Calculations on NiCp2 adsorbed on Si(100)-(2×1), with one Cl on each dimer atom (coverage 0.85 per nm², intact) with HSE06-D3//r2SCAN+rVV10 (remark: not checked against measurements; the gap nearly closes, so it's sensitive to the cell and method) yield an adsorption energy (negative if bound) of -0.49 eV. Calculations on ZrCp(NMe2)3 adsorbed on bare cubic TaN(100), distorted (coverage 0.65 per nm², intact) with r2SCAN+rVV10 (remark: this method missed its lab check; the thin slab distorts; the surface is metastable, as it has a lower form) yield an adsorption energy (negative if bound) of -3.92 eV. With RPBE-D3//r2SCAN+rVV10, we obtain for SiHMe3 adsorbed on bare MgO(100) (coverage 0.71 per nm², intact) (remark: not checked against measurements) an adsorption energy (negative if bound) of -0.65 eV. Calculations on AlMe2Cl adsorbed on diamond(100)-(2×1), with one H on each dimer atom (coverage 0.99 per nm², intact) with rev-vdW-DF2//r2SCAN+rVV10 (remark: not checked against measurements; counts from the monomer, though the vapour can be largely dimers) yield an adsorption energy (negative if bound) of -0.40 eV. Calculations on BCl3 adsorbed on OH/H2O-terminated GaN(0001), 3 OH and 1 H2O per 4 top Ga atoms (coverage 0.95 per nm², intact) with ωB97M-V//r2SCAN+rVV10 (remark: not checked against measurements; the slab has an unscreened polarization field; the surface is metastable, as it has a lower form; at best metastable, as a reacted form is lower in r2SCAN+rVV10; a bond of the surface opens) yield an adsorption energy (negative if bound) of -1.65 eV. With HSE06-D3//r2SCAN+rVV10, we obtain for N2 on dehydrated amorphous SiO2 with strained, exposed Si and 1.4 free OH/nm² (coverage 0.69 per nm², intact) (remark: the same calculation in r2SCAN+rVV10 missed its lab check; one small patch, and a learned potential made the glass; the surface is metastable, as it has a lower form) an adsorption energy (negative if bound) of -0.22 eV. With rev-vdW-DF2//r2SCAN+rVV10, we obtain for SiMe3(NMe2) adsorbed on bare InP(110) (coverage 0.68 per nm², intact) (remark: the same calculation in r2SCAN+rVV10 missed its lab check) an adsorption energy (negative if bound) of -0.97 eV. Calculations on CH4 adsorbate on the silicon-terminated (112) face of tetragonal-phase WSi2 with rev-vdW-DF2 (remark: this method missed its lab check) yield an adsorption energy (negative if bound) of -0.14 eV. Calculations on Mn2(CO)10 adsorbed on hydroxylated α-Al2O3(0001), with 15.3 bridging OH per nm² (coverage 0.73 per nm², intact) with RPBE-D3//r2SCAN+rVV10 (remark: not checked against measurements) yield an adsorption energy (negative if bound) of -0.65 eV. Calculations on GeH4 on clean NiSi(010) (Pnma setting, b the shortest axis) (coverage 0.89 per nm², intact) with r2SCAN+rVV10 (remark: not checked against measurements; partly dissociated, with a bond stretched by over 18%; the thin slab distorts; the surface is metastable, as it has a lower form; at best metastable, as a reacted form is lower in r2SCAN+rVV10) yield an adsorption energy (negative if bound) of -0.83 eV. With r2SCAN+rVV10//rev-vdW-DF2, we obtain for adsorbed H2 on Mo(110) with preadsorbed O at 10.7 atoms/nm² (1.12 nm² cell) (remark: the same calculation in rev-vdW-DF2 missed its lab check on clean surfaces; the layer has a lower arrangement that the search missed) an adsorption energy (negative if bound) of -0.36 eV. With RPA@PBEsol//r2SCAN+rVV10, we obtain for AlCl3 on am-HfO2 with a surface OH concentration of 6.7×10¹⁴ cm⁻² (coverage 0.84 per nm², intact) (remark: not checked against measurements; one small patch, and a learned potential made the glass; counts from the monomer, though the vapour can be largely dimers; a bond of the surface opens) an adsorption energy (negative if bound) of -2.68 eV. With optB88-vdW//rev-vdW-DF2, we obtain for Al(N(CH3)2)2(2,4-pentanedionate) adsorbed on a (110)-oriented CoAl substrate with a mixed Al/Co terminating layer (acac: acetylacetonate) (remark: the same calculation in rev-vdW-DF2 missed its lab check) an adsorption energy (negative if bound) of -2.58 eV and a formation energy (against Al(s), CH4(g), H2O(g), NH3(g) and H2(g)) of 3.74 eV. Calculations on F(ads) on bare Ni(100), atomic adsorption (coverage 1.04 per nm²) with rev-vdW-DF2 (remark: the same calculation in r2SCAN+rVV10 missed its lab check) yield an adsorption energy (negative if bound) of -4.19 eV and an adsorption energy (against half a free F2 molecule) of -3.01 eV. With rev-vdW-DF2, we obtain for Hf(OMe)4 adsorbed on bare Co(0001) (coverage 0.68 per nm², intact) (remark: the same calculation in r2SCAN+rVV10 missed its lab check; counts from the monomer, though the vapour can be largely dimers) an adsorption energy (negative if bound) of -1.59 eV. With r2SCAN+rVV10, we obtain for CF2 adsorbed on bare NiAl(110) (coverage 1.08 per nm², intact) (remark: this method missed its lab check; at best metastable, as a reacted form is lower in r2SCAN+rVV10) an adsorption energy (negative if bound) of -1.88 eV.